compound; space group; functional; E_form [eV atom⁻¹]
trigonal Y₃As₂Te; P3̄m1; r2SCAN meta-GGA; -1.79
Cu2C6N5H4Br; Cc; r2SCAN+rVV10; 0.06
monoclinic Ta₂O₁₃Se₄; Pc; r2SCAN meta-GGA; -1.61
rhombohedral Fe₆VGe; R3̄m; r2SCAN meta-GGA; -0.09
tetragonal ordered Pd₃Ga₀.₅Al₀.₅; P4/mmm; r2SCAN meta-GGA; -0.52
hexagonal lanthanum fluorocarbonate (La(CO₃)F); P6̄2m; r2SCAN+rVV10; -2.98
Sr2Ir2Ge; Immm; r2SCAN meta-GGA; -0.47
SmNi2As2; P4/nmm; r2SCAN meta-GGA; -0.89
orthorhombic V₂MnO₅; Cmcm; HSE06 hybrid DFT; -2.50
rhombohedral GaRu₃Sc₄; R3̄m; r2SCAN+rVV10; -0.65
rhombohedral Ir₃TmGe₇; R3̄c; r2SCAN meta-GGA; -0.47
tetragonal Ca₄Ba₃; I4/mmm; r2SCAN meta-GGA; 0.04
Nd3TaO7; Cmcm; HSE06 hybrid DFT; -3.42
triclinic Nb₂Sr₆O₁₁; P1; HSE06 hybrid DFT; -2.96
Ni3V2O8; Cmce; r2SCAN+U; -1.90
rhombohedral ordered Cd₀.₈Zn₀.₂Se; R3m; r2SCAN meta-GGA; -0.76